As3La6S2Se in C2/m, no. 12
functional: r2SCAN+rVV10
reflectivity (450 nm): 28 %
reflectivity (550 nm): 26 %
reflectivity (633 nm): 17 %
reflectivity (650 nm): 15 %

Al3Cu3HfZr2 in Amm2, no. 38
functional: DFT-r2SCAN
reflectivity (450 nm): 54 %
reflectivity (550 nm): 56 %
reflectivity (633 nm): 53 %
reflectivity (650 nm): 53 %

Ca3Ir2Zn9 in Immm
functional: DFT-r2SCAN
reflectivity (450 nm): 54 %
reflectivity (550 nm): 61 %
reflectivity (633 nm): 66 %
reflectivity (650 nm): 66 %

CaLa2Ir in R-3m
functional: DFT-r2SCAN
reflectivity (450 nm): 29 %
reflectivity (550 nm): 37 %
reflectivity (633 nm): 56 %
reflectivity (650 nm): 58 %

Y3ZnAl3Ge2 in P-62m
functional: DFT-r2SCAN
reflectivity (450 nm): 57 %
reflectivity (550 nm): 54 %
reflectivity (633 nm): 57 %
reflectivity (650 nm): 58 %

Pt12Y3Zr in P4/mmm, no. 123
functional: DFT-r2SCAN
reflectivity (450 nm): 64 %
reflectivity (550 nm): 61 %
reflectivity (633 nm): 55 %
reflectivity (650 nm): 54 %

Ge6Ir4La in I-42m, no. 121
functional: DFT-r2SCAN
reflectivity (450 nm): 46 %
reflectivity (550 nm): 47 %
reflectivity (633 nm): 42 %
reflectivity (650 nm): 42 %

BaS16Ti8 in P-3m1, no. 164
functional: r2SCAN+rVV10
reflectivity (450 nm): 23 %
reflectivity (550 nm): 39 %
reflectivity (633 nm): 35 %
reflectivity (650 nm): 36 %

CuSiTa in Imma, no. 74
functional: DFT-r2SCAN
reflectivity (450 nm): 50 %
reflectivity (550 nm): 52 %
reflectivity (633 nm): 52 %
reflectivity (650 nm): 53 %

GaRu5Sc4 in P4/mmm, no. 123
functional: DFT-r2SCAN
reflectivity (450 nm): 43 %
reflectivity (550 nm): 38 %
reflectivity (633 nm): 39 %
reflectivity (650 nm): 42 %

Al8Sr3 in Immm, no. 71
functional: DFT-r2SCAN
reflectivity (450 nm): 57 %
reflectivity (550 nm): 57 %
reflectivity (633 nm): 54 %
reflectivity (650 nm): 54 %

Ca4CdHg3 in R-3m, no. 166
functional: DFT-r2SCAN
reflectivity (450 nm): 54 %
reflectivity (550 nm): 58 %
reflectivity (633 nm): 69 %
reflectivity (650 nm): 69 %

CaHfPt2 in P4/mmm, no. 123
functional: DFT-r2SCAN
reflectivity (450 nm): 38 %
reflectivity (550 nm): 51 %
reflectivity (633 nm): 61 %
reflectivity (650 nm): 62 %

Ac2CeCrO6 in Fm-3m, no. 225
functional: r2SCAN+U
reflectivity (450 nm): 16 %
reflectivity (550 nm): 16 %
reflectivity (633 nm): 16 %
reflectivity (650 nm): 17 %

Rh2ScTa in P4/mmm, no. 123
functional: DFT-r2SCAN
reflectivity (450 nm): 45 %
reflectivity (550 nm): 51 %
reflectivity (633 nm): 53 %
reflectivity (650 nm): 53 %

AsGe3S4Y8 in R-3m, no. 166
functional: DFT-r2SCAN
reflectivity (450 nm): 32 %
reflectivity (550 nm): 34 %
reflectivity (633 nm): 36 %
reflectivity (650 nm): 36 %